Computed values

- tetragonal CdPt5As in P4/mmm, at the lattice parameters of CdPt5P: HSE12 (remark: without LO-TO splitting) highest phonon wavenumber at q = 0 (without LO–TO splitting) 259 cm^-1
- tetragonal TiNbMo6 in P4/mmm: PET-OMat-S (machine-learned potential) enthalpy of formation -0.10 eV/atom